Calculated properties

[r2SCAN+rVV10] hydrogenated amorphous silicon carbonitride (SiCN:H) with 39% H (modelled as Si36N22C28H54), reaction Si-C + CH3OH → Si-OCH3 + H-C of one molecule with one Si-C bond, at one 1.9 Å bond picked as typical, with the attacked Si bonded to 1 N and 3 C, and the leaving C to 1 H and 3 Si at angles of 104°, 110° and 121° to the bond (remark: this method missed its lab check on reaction energies; the glass is a bond-switching model): ΔG_r (T = 25 °C, p_i = 1 bar for every gas) = 2.22 eV, ΔG_r (T = 400 °C, p_i = 1 bar for every gas) = 2.94 eV, ΔG_r (T = 900 °C, p_i = 1 bar for every gas) = 3.86 eV